Calculated properties

LDA predicts that La/Al co-doped BaTiO3 perovskite (3 La replacing Ba and 3 Al replacing Ti per 8 f.u.) (one quasi-random cell, stress-free, space group Cm, pseudocubic axes a ≤ b ≤ c) (remark: the same calculation in PBEsol on the r2SCAN+rVV10 structure missed its lab check) has an optical permittivity along a of 5.70, an optical permittivity along b of 5.78 and an optical permittivity along c of 5.78.
PBEsol predicts that a NaCl-type SrO–BaO superlattice with (111) orientation (3 and 1 cation planes in turn, stress-free, space group R-3m, pseudocubic axes a ≤ b ≤ c) (remark: the same calculation in PBEsol on the r2SCAN+rVV10 structure missed its lab check) has an optical permittivity along a of 4.01, an optical permittivity along b of 4.01 and an optical permittivity along c of 4.01.
PBEsol gives perovskite CaTiO3 with 1 substitutional Zn_Ti and 1 V_O in 8 formula units (lowest arrangement found, stress-free, space group P1, pseudocubic axes a ≤ b ≤ c) (remark: the same calculation in PBEsol on the r2SCAN+rVV10 structure missed its lab check) an optical permittivity along a of 5.80, an optical permittivity along b of 5.81 and an optical permittivity along c of 5.66.
PBEsol predicts that B1 MgO in which 2 Mg atoms are replaced by Li and 2 O atoms by F, in 16 formula units (lowest arrangement found, stress-free, space group Fmmm, pseudocubic axes a ≤ b ≤ c) (remark: the same calculation in PBEsol on the r2SCAN+rVV10 structure missed its lab check) has an optical permittivity along a of 3.03, an optical permittivity along b of 3.04 and an optical permittivity along c of 3.04.
PBEsol predicts that Ba/Hf co-doped SrTiO3 perovskite (6 Ba replacing Sr and 6 Hf replacing Ti per 8 f.u.) (one quasi-random cell, stress-free, space group Cm, pseudocubic axes a ≤ b ≤ c) (remark: the same calculation in PBEsol on the r2SCAN+rVV10 structure missed its lab check) has an optical permittivity along a of 4.99, an optical permittivity along b of 4.99 and an optical permittivity along c of 4.83.
PBEsol gives perovskite SrZrO3 with 1 Sc_Zr and 1 Nb_Zr substitutions in 8 formula units (lowest arrangement found, stress-free, space group P-1, pseudocubic axes a ≤ b ≤ c) (remark: the same calculation in PBEsol on the r2SCAN+rVV10 structure missed its lab check) an optical permittivity along a of 4.73, an optical permittivity along b of 4.76 and an optical permittivity along c of 4.78.
PBEsol predicts that perovskite SrHfO3 with 2 substitutional Na_Sr and 1 V_O in 8 formula units (lowest arrangement found, stress-free, space group Pm, pseudocubic axes a ≤ b ≤ c) (remark: the same calculation in PBEsol on the r2SCAN+rVV10 structure missed its lab check) has an optical permittivity along a of 4.30, an optical permittivity along b of 4.31 and an optical permittivity along c of 4.23.